First-principles data

Formula  Space group  System  Theory  Remark  Result
FeC6Sn2N6  P-3, #147  atomically thin sheet, 1L  HSE12s+SOC  doubtful: the result may have an error that comes from the set-up or the analysis  effective mass of electrons 5.93 m0
PuIr2Si2  P4/nmm, #129  -  rVV10  not the ground state  average DOS within approximately ±0.2 eV of the Fermi level 1.568 states/eV per atom; near-EF spin polarization 68.96 %; largest local spin magnetic moment μ_spin 4.750 Bohr magnetons
D022 NbAl3  I4/mmm, #139  (100) slab, thickness t = 5.7 Å  PBEsol  -  surface energy per unit area 2.2 J m-2
Pt3Ag7  Pmm2, #25  -  PBEsol  -  lowest optical phonon frequency at Γ (imaginary shown as negative) 30.72 cm⁻¹
Ag2HgSiSSe3  Cm, #8  As replacing S, 1/4 substitution  SCAN+rVV10  doubtful: it includes the strain energy of another functional's geometry  substitution energy 1.5 eV
ScAg8  I4/mmm, #139  (110) slab, thickness t = 18.3 Å  LDA  -  average DOS within approximately ±0.2 eV of the Fermi level 0.502 states/eV per atom
Ag3Cu2Al3  P3m1, #156  (11-20) slab, thickness t = 7.1 Å  r2SCAN+D4  -  work function φ 4.3 eV
Mg5RhIn2  Amm2  -  r2SCAN  -  theoretical density 4.869 g/cm^3; mean nearest-neighbour distance 2.924 Å; a-axis length 4.840 Å; cell parameter along the b axis 6.113 Å; unit-cell parameter c 10.47 Å; average distance from Rh to its 12 nearest neighbors 2.992 Å
In3GaTeSe3  -  atomically thin sheet  r2SCAN  doubtful  IP 6.1 eV
Hg2ZnSTe2  Cm  Cl substituting for Te (site 2 of 4), 1 in 12  MS-B86bl  -  calculated gap between the highest occupied and lowest unoccupied levels 0.000 eV
BeZnSe2  P-4m2, #115  -  HSE06  -  calculated largest eigenvalue gap in the neighborhood of the Fermi level 3.508 eV; calculated gap between the highest occupied and lowest unoccupied levels 3.508 eV
Y2ZnAl  Amm2  Li substituting for Zn, 1 in 6  r2SCAN+SOC  doubtful: it includes the strain energy of another functional's geometry  substitution energy 1.1 eV
Ge3SSeTe  Cm, #8  (010) slab, thickness t = 5.9 Å  LDA  -  conduction band minimum below the vacuum level 4.3 eV
GeTiTe3  R-3, #148  atomically thin sheet, 1L  rVV10  -  average DOS within approximately ±0.2 eV of the Fermi level 0.626 states/eV per atom; largest local spin magnetic moment μ_spin 0.335 Bohr magnetons
Ba2CuTeO6  I4/mmm, #139  Se replacing Te, 1/4 substitution  r2SCANh  -  calculated largest eigenvalue gap in the neighborhood of the Fermi level 1.313 eV; calculated gap between the highest occupied and lowest unoccupied levels 1.313 eV; total spin moment ms of the cell 4 Bohr magnetons; largest local spin magnetic moment μ_spin 0.759 Bohr magnetons
Ca2MnO4  -  (010) film, about 14 Å thick (on the ordered crystal's own axes), with Pb for the outermost Ca  HSE06  -  conduction band minimum below the vacuum level 3.5 eV
In5GaP4As2  P-4m2, #115  S replacing P (next to 4 In), 1/8 substitution  r2SCAN  -  substitution energy 0.2 eV
La3BiO6  R-3, #148  -  HSE06  -  a-axis length 10.22 Å; unit-cell parameter c 11.94 Å
Mg4Bi2N  I4/mmm, #139  (100) slab, thickness t = 8.7 Å  PBEsol  -  work function φ 4.1 eV
SnGeSe4  -  atomically thin sheet  PBEsol+SOC  -  average DOS within approximately ±0.4 eV of the Fermi level 0.234 states/eV per atom
Zn7S4Se3  R3m, #160  As replacing Se (site 1 of 3), 1/9 substitution  r2SCAN+rVV10  -  substitution energy 2.1 eV
Ta6WC7  P-1, #2  neutral H interstitial, 42-site supercell  r2SCAN  -  largest displacement of a host atom 0.296 Å
Ac2MnO2Se2  P-1  neutral Se vacancy, 28-atom cell  PBEsol  -  total spin moment ms of the cell 0.000 Bohr magnetons; largest local spin magnetic moment μ_spin 3.904 Bohr magnetons
Zr2Ni12Si7  P-3, #147  -  r2SCAN+SOC  -  average DOS within approximately ±0.4 eV of the Fermi level 0.502 states/eV per atom
Ga2Al2P3As  Pm, #6  neutral P vacancy (site 3 of 3), 32-site supercell  HSE06  doubtful: the run may have ended in a false, metastable or unconverged electronic or spin state  calculated largest eigenvalue gap in the neighborhood of the Fermi level 1.022 eV; total spin moment ms of the cell 0.000 Bohr magnetons; largest local spin magnetic moment μ_spin 0.000 Bohr magnetons
Sc4PdNi3  R-3m, #166  Au replacing Pd, 1/4 substitution  r2SCAN  -  a-axis length 4.516 Å; unit-cell parameter c 22.15 Å; ⟨dNN⟩ (dopant site, 14-fold coordination) 2.992 Å; change in average atomic volume 0.638 %
AgCu3Au4Sn4  C2/m, #12  (010) slab, thickness t = 13.1 Å  HISS  doubtful: the k-mesh, or the interpolation on it, may be too coarse  work function φ 4.8 eV
Ni9Ga3BC2  P-3m1  -  r2SCAN  -  theoretical density 8.053 g/cm^3; mean nearest-neighbour distance 2.022 Å; a-axis length 5.307 Å; unit-cell parameter c 6.528 Å; average distance from C to its 6 nearest neighbors 1.863 Å; average distance from B to its 6 nearest neighbors 1.912 Å
Mn3TeO8  P2, #3  neutral O vacancy (site 1 of 4), 24-site supercell  r2SCAN  -  average outward displacement of the defect's nearest neighbors 0.107 Å; largest displacement of a host atom 0.178 Å
Ti2TaRh3  P4/mmm, #123  (110) slab, thickness t = 4.1 Å  r2SCAN  -  average DOS within approximately ±0.2 eV of the Fermi level 0.988 states/eV per atom
Pd2AuCuSn4  -  slab model of the (10-10) surface, ~11 Å thick  HISS+SOC  -  work function φ 4.4 eV
TaCo  Cmcm  (010) surface, 12.4 Å film  AM05  -  work function φ 3.5 eV